{"compound": "Ir(111) (clean surface)", "system": "surface Ir atom (bonded to 9 Ir, and to Cl of the adsorbate; 0.1 Å above the adsorbate-free surface's top heavy atom; one of 2 alike) beside intact adsorbed InCl3, coverage 0.98 per nm²", "method": "r²SCAN on r²SCAN+rVV10 geometries", "remark": "at best metastable, as a reacted form is lower", "Ir Bader charge (ground state) [e]": 0.09, "QTAIM charge of Ir in the presence of the core hole, including the hole's charge [e]": -0.07}